According to r²SCAN, rhombohedral Cs₄MgBi₂ [#166] (temperature: 300) has a lattice thermal conductivity in its best direction at 300 K by the Boltzmann equation in r2SCAN of 0.45 W/(m K), a mean lattice thermal conductivity with one isotope of each element at 300 K by the Boltzmann equation in r2SCAN of 0.41 W/(m K), a share of the heat-carrying phonons' scattering that is by four-phonon collisions at 300 K by the Boltzmann equation in r2SCAN of 16.2 %, a free path beyond which half of the heat is carried at 300 K by the Boltzmann equation in r2SCAN of 11.9 nm, a lattice thermal conductivity along a at 300 K by the Boltzmann equation in r2SCAN of 0.45 W/(m K) and a lattice thermal conductivity along b at 300 K by the Boltzmann equation in r2SCAN of 0.45 W/(m K).
At the r²SCAN level, rhombohedral LiSc₂InS₄ [#166] shows a density of 3.48 g/cm³, an energy above competing phases of 26 meV/atom and a cohesive energy of 4.74 eV/atom.